First-principles data

PBEsol+D3 run on chalcopyrite AlCuTe2, uniaxial strain ε = -1.5% along [001] finished: reciprocal of the direction-averaged inverse hole effective mass = 0.250 m_e
r2SCAN meta-GGA run on Zr6WPd (space group I4/mmm), on the lattice of Nb6WPd finished: compression modulus = 201 GPa
SevenNet-0 (machine-learned potential) run on Cr3Cu2NbS8 (space group No. 166) finished: G_H = 32.42 GPa, aggregate Young's modulus Y (VRH) = 87.00 GPa, single-crystal elastic constant C11 = 143.3 GPa, single-crystal elastic constant C12 = 74.58 GPa, single-crystal elastic constant C13 = 65.64 GPa, single-crystal elastic constant C33 = 129.3 GPa
PET-OMAD-S (machine-learned potential) run on Al5NbTi6 (space group No. 65), +2.4% equibiaxial strain in (010) finished: cell volume per atom = 16.5 A^3/atom
DFT (PBEsol) run on La2N2Te2Ti (space group No. 139), keeping the La2TiN2Se2 lattice finished: DOS within ~0.2 eV of E_F = 0.094 states/eV per atom
optB86b-vdW run on CoHfMnPt (space group No. 47), +1% equibiaxial strain in (001) finished: magnetic moment = 0.95 μB/atom
r2SCAN meta-GGA run on MnPt3 (space group No. 123), +2.4% equibiaxial strain in (001) finished: DOS within ~0.4 eV of E_F = 0.886 states/eV per atom, maximum spin magnetic moment on a single atom = 3.949 Bohr magnetons, mean in-plane normal stress in the tension-positive convention = 5.918 GPa [lab value: unstrained MnPt3 (Cu3Au type, Pm-3m): ordered moment 3.6 μB (for Mn, 77 K, neutron diffraction and magnetization)]
DFT (PBEsol) run on Zn5SeTe4 (space group I-4) (remark: doubtful) finished: static k value = 11.4
PBEsol+DMFT run on Cu2SeTe3V (space group No. 8) finished: largest screened d-shell local moment in the paramagnetic phase = 0.104 Bohr magnetons, max. d-shell μ_inst = 1.844 Bohr magnetons, mass enhancement factor = 1.043
DFT (PBEsol) run on CoPtSnU2 (space group No. 26) finished: heat of formation = -0.29 eV per atom
PET-OMat-S (machine-learned potential) run on LaP4ScY2 (space group No. 74), ordered Imma structure with 62% unlike-atom pairs finished: compression modulus = 80 GPa
DFT (PBEsol) run on AlBi3O6 (space group No. 146), under 9 GPa pressure finished: cell volume per atom = 12.7 A^3/atom
SevenNet-0 (machine-learned potential) run on Re3Pt5 (space group Cmmm) finished: Debye temperature Θ_D from the average sound velocity = 196.5 K
r2SCAN+D3(BJ) run on 4H-S2Sn (space group No. 186), under 6 GPa pressure finished: theoretical smallest valence-to-conduction band gap at the same k-point = 1.688 eV [lab value: S2Sn (CdI2 type, P-3m1) at ambient pressure: smallest direct gap 2.88 eV (single crystal, forbidden direct transitions, optical absorption)]
MACE-MPA-0 (machine-learned potential) run on Co3Y4Zn (space group No. 25), -0.5% equibiaxial strain in (010) finished: cell volume per atom = 21.0 A^3/atom
r2SCAN meta-GGA run on Ca4In4AsP3 (space group Pm) finished: first-shell ⟨d⟩ at the Ca site = 3.260 Å
EAM (force field) run on MoTa4Zr (space group No. 38), -3% equibiaxial strain in (010) finished: energy relative to the unstrained structure = 21.13 meV per atom, mean in-plane normal stress in the tension-positive convention = -5.854 GPa
r2SCAN meta-GGA run on Bi2GeHg (space group No. 122) finished: a-axis lattice constant = 6.639 Å, lattice parameter c = 12.74 Å, density = 8.176 g/cc, average nearest-neighbor distance = 2.804 Å, shortest Ge–neighbor distance in the first coordination shell = 2.771 Å, distance from Ge to its farthest first-shell neighbor = 2.771 Å
SCAN+rVV10 run on HfS4Se4Sn3 (space group No. 6) (remark: doubtful: the gap is so narrow that the bands may be crossed or inverted) finished: theoretical smallest valence-to-conduction band gap at the same k-point = 0.701 eV
r2SCAN meta-GGA run on O6RhSbV2 (space group No. 1) finished: magnetic moment = 0.00 μB/atom
DFT (PBEsol) run on C2Cr2Hf (space group No. 166), keeping the HfW2C2 lattice finished: DOS within ~0.2 eV of E_F = 0.915 states/eV per atom, degree of spin polarisation around E_F = 44.15 %, maximum spin magnetic moment on a single atom = 1.240 Bohr magnetons
PET-MAD-S 1.6 (machine-learned potential) run on F6PdTa (space group No. 225), under 4 GPa pressure finished: cell volume per atom = 18.1 A^3/atom
r2SCAN+rVV10 run on CrSe3Si (space group No. 148) (remark: doubtful) finished: reciprocal of the direction-averaged inverse hole effective mass = 3.055 m_e
r2SCAN meta-GGA run on NbPdSi (space group No. 62) finished: cell volume per atom = 15.1 A^3/atom